Calculated properties

formula, case, theory, remark, Bader charge of the Al atom [e], summed ligand Bader charge [e], outward displacement of the Al atom [Å], minimum Al-surface bond length [Å], number of remaining Al–surface bonds
bare α-Al2O3(0001), "top Al atom (originally bonded to 3 O) carrying 3 Cl and 1 PMe3 (the surface has 3 H on its O atoms), 1.37 nm² cell", r²SCAN+rVV10, a state may be metastable, 2.45, -2.42, 2.08, 1.78, 1
α-AlF3(01-12) with one added AlF3 unit, "added Al atom (originally bonded to 5 F) carrying 2 PMe3, 1.92 nm² cell", r²SCAN+rVV10, a state may be metastable, 2.51, 0.25, 0.74, 1.81, 2